According to transition-state theory on optB88-vdW//r²SCAN+rVV10, the reaction OH* + BuSH → SBu* + H2O (BuSH = butanethiol) on OH-terminated amorphous HfO₂ (6.7 OH nm⁻²) (1.19 nm² cell, gas at 10 Pa) (remark: r2SCAN+rVV10 missed its lab check on sticking probabilities; one patch of a glass that a learned potential made) has an Arrhenius activation energy at 250 °C, relative to the adsorbed state of 0.58 eV, a log k (base 10, k in s⁻¹) for the surface reaction from the adsorbed state at 250 °C of 7.1, a log10 of the back-reaction rate constant in s⁻¹ at 250 °C of 9.1 and a log10 of the reaction probability per surface collision at 250 °C of -1.3. According to r²SCAN+rVV10, the reaction Ru(acac)3 → Ru(acac)2* + acac* (Ru(acac)3 = tris(acetylacetonato)ruthenium) on clean (0001) surface of ruthenium (1.57 nm² cell) (remark: this method missed its lab check on barriers; a higher saddle may lie on the way; crowded by its periodic images; the adsorbed molecule has a nearly broken bond) has a ΔE‡ (from the adsorbed state) of 0.90 eV. According to transition-state theory on optB88-vdW//r²SCAN+rVV10, tricarbonyl(trimethylenemethane)ruthenium adsorbed on a full inhibitor layer of octylphosphonic acid (bound by OctPO3H2 → PC8H18O3* + ½ H2; 5.0 per nm²) on bare TiN(100) (1.78 nm² cell) (remark: not checked against measurements; with estimated vibrations) has a log10 of the rate coefficient for molecular desorption in s⁻¹ at 150 °C of 12.5. According to transition-state theory on optB88-vdW//r²SCAN+rVV10, the reaction MoO2Cl2 → MoO2Cl* + Cl* at a full inhibitor layer of (dimethylamino)trimethylsilane (bound by SiMe3(NMe2) → SiC3H9* + C2H6N*; 1.2 per nm²) on W(110) with a (2×1) array of threefold-coordinated O adatoms at a coverage of 0.5 ML (1.70 nm² cell, gas at 10 Pa) (remark: not checked against measurements; an unconfirmed saddle; the product can fall back, so it assumes a further step that takes 1 s; with estimated vibrations) has a log10 of the net turnover frequency in s⁻¹ at 250 °C, neglecting competing reactions of 1.3, a log10 of the net turnover frequency in s⁻¹ at 400 °C, neglecting competing reactions of 0.2 and a log10 of the net turnover frequency in s⁻¹ at 550 °C, neglecting competing reactions of -2.3. At the rev-vdW-DF2//r²SCAN+rVV10 level, N2H4 adsorbed on a full inhibitor layer of acetic acid (bound by AcOH + OH* → C2H3O2* + H2O; 0.7 per nm²) on SiOCH, modeled as methylated amorphous SiO₂ with 2.8 Si-CH₃ and 1.4 OH per nm² (1.45 nm² cell) (remark: r2SCAN+rVV10 missed its lab check on layers' densities and losses; one patch of a glass that a learned potential made; the slab may have a lower form) shows a ΔE_ads for the molecularly adsorbed state (negative = stable) of -0.54 eV. At the r²SCAN+rVV10 level, the reaction Ru(tmm)(CO)3 → Ru(tmm)(CO)2* + CO* (Ru(tmm)(CO)3 = tricarbonyl(trimethylenemethane)ruthenium) at a full inhibitor layer of butanethiol (bound by BuSH → C4H9S* + ½ H2; 5.9 per nm²), less one molecule per cell, on clean (100) surface of copper (1.01 nm² cell) (remark: the reference layer relaxed to a lower form) shows an atoms-in-molecules (AIM) charge of the reacting Cu atom at the transition state of 0.11 e, an atoms-in-molecules (AIM) charge of the reacting Ru atom at the transition state of 0.84 e and an atoms-in-molecules (AIM) charge of the reacting C atom at the transition state of 1.19 e. According to r²SCAN+rVV10, the reaction Ru(tmm)(CO)3 → Ru(tmm)(CO)2* + CO (Ru(tmm)(CO)3 = tricarbonyl(trimethylenemethane)ruthenium) at a full inhibitor layer of acetic acid (bound by AcOH + OH* → C2H3O2* + H2O; 4.1 per nm²), less one molecule per cell, on amorphous MoO3 with 4.1 OH per nm² (a model of molybdenum's native oxide) (1.46 nm² cell) (remark: not checked against measurements; a structure isn't fully relaxed; from a constrained structure, not a true saddle; one patch of a glass that a learned potential made; the reference layer relaxed to a lower form) has an increase in TS energy caused by the inhibitor, relative to the uninhibited surface, each at its best site of 0.42 eV.